DFT-r2SCAN gives La<sub>2</sub>TiN<sub>3</sub>H [Immm] an electron effective mass for density of states calculations of 1.1 mₑ, an effective density of states in the conduction band at 300 K of 3e+19 cm⁻³, an energy separation between the two lowest conduction bands of 1.23 eV, a hole eff. mass of 0.65 mₑ, a density-of-states mass m<sub>d</sub>* for holes of 1.0 mₑ and an effective valence band density of states (300 K) of 2.6e+19 cm⁻³.

DFT-r2SCAN gives Nb3MoMn8 [P1] an average Bader volume of Nb of 15.9 Å3, an average Bader volume of Mo of 17.9 Å3 and an average Bader volume of Mn of 13.4 Å3.

r²SCAN+U gives SrCo2V2O8 [I41cd] an average Bader volume of Sr of 17.2 Å3, an average Bader volume of Co of 8.8 Å3, an average Bader volume of V of 7.4 Å3 and an average Bader volume of O of 13.7 Å3.

r²SCAN+rVV10 predicts that LaZnCl<sub>5</sub> (lanthanum zinc chloride) [C2/c] has an effective electron mass at 4° to the a direction of 38 mₑ.

DFT-HSE06 gives LiTi<sub>2</sub>I<sub>6</sub> (lithium titanium iodide) [P-1] a calculated lowest direct bandgap of 1.23 eV and a calculated E<sub>g</sub>^SOC of 1.20 eV.

DFT-r2SCAN gives the Sr-Zn-Ga compound Sr<sub>5</sub>Zn<sub>2</sub>Ga [I4/mcm] a B<sub>0</sub> of 24 GPa.

DFT-r2SCAN gives LiCdInF<sub>6</sub> (lithium cadmium indium fluoride) [P4<sub>2</sub>nm] an effective mass of conduction electrons within the a–b plane of 0.56 mₑ and an electron m* (∥ c) of 0.52 mₑ.

r²SCAN+U predicts that Cs<sub>2</sub>TlVF<sub>6</sub> (cesium thallium vanadium fluoride) [R-3m] has an average spin moment m<sub>s</sub> per V site including the moments it induces of 2 Bohr magnetons.

r²SCAN+rVV10 gives C<sub>14</sub>H<sub>12</sub>CuN<sub>4</sub>O<sub>4</sub> [C2/c] a principal EFG component V<sub>zz</sub> at the Cu site of 4.51 ×10²¹ V/m², a Cu quadrupolar asymmetry parameter η<sub>Q</sub> of 0.81, a Cu quadrupolar coupling constant C<sub>Q</sub> (absolute value) of 24.0 MHz and a highest nuclear quadrupole resonance frequency of copper of 13.2 MHz.

DFT-r2SCAN predicts that Ba<sub>3</sub>PuTi<sub>2</sub>O<sub>9</sub> (barium plutonium titanium oxide) [P-3m1] has a separation of the two highest valence bands in the VBM spin channel of 0.02 eV.

r²SCAN+rVV10 predicts that RbNaBeI<sub>4</sub> (rubidium sodium beryllium iodide) [P2<sub>1</sub>/m] has an energy above the convex hull of 15 meV atom⁻¹, a cohesion energy of 2.86 eV atom⁻¹, a ρ<sub>calc</sub> of 4.03 g/cm3 and a DFT+SOC formation energy of -1.176 eV atom⁻¹.

r²SCAN+rVV10 predicts that Tl<sub>3</sub>TeS<sub>3</sub> [C2/m] has an average Bader charge of Tl of 0.56 e, an average Bader charge of Te of 0.79 e and an average Bader charge of S of -0.82 e.